DFT results

Task: estimate the r2SCAN with HSE06 band edges result for F substituting for O in orthorhombic KBePO4 (Pna2_1) (Wyck. 4a, frac. coords. 0.01 0.59 0.01).
Answer: (+/-) CTL above the VBM 4.36 eV and (+/-) CTL below the CBM 2.85 eV

Task: estimate the r2SCAN+rVV10 with HSE06 band edges result for O on As's site in MgSnAsP (I212121).
Answer: (+/0) CTL above the VBM 0.58 eV, (+/0) CTL below the CBM 1.14 eV, (0/-) CTL above the VBM 0.91 eV and (0/-) CTL below the CBM 0.80 eV